DFT results

rev-vdW-DF2 predicts that the band of the rock of CH3 bonded to C (the 3rd highest in wavenumber of 3 such; one mode per cell) at the reacting site after the step O-H* + Mo(NtBu)2(NMe2)2 → O-Mo(NtBu)2(NMe2)* + HNMe2 on α-cristobalite SiO2(101) with a single-silanol density of 4.9 nm⁻² (1.6 nm² surface cell) (remark: such values missed their lab check in r2SCAN+rVV10; the product may have lower forms; less sure, as it couples to atoms that were held) has a harmonic wavenumber of 551 cm-1.